formula & symmetry & system & method & remark & substitution energy E$_{sub}$ [eV] \\
\hline
Al$_{2}$PAs & P-6m2 & Ge$_{\mathrm{As}}$, 1 in 9 & r²SCAN+SOC & doubtful: it includes the strain energy of another functional's geometry & 1.37 \\
half-Heusler ZrPdGe & F-43m & Sc$_{\mathrm{Zr}}$, 1 in 8 & r2SCAN meta-GGA & - & 0.15 \\
AgCd2GaTe4 & I-42m & Sn substituting for Ga, 1 in 4 & SevenNet-l3i5 (machine-learned potential) & - & 0.61 \\
La2PdCu3Zn4 & P-4m2 & Co substituting for Cu (5-fold site), 1 in 12 & PET-OMat-S (machine-learned potential) & - & 0.37 \\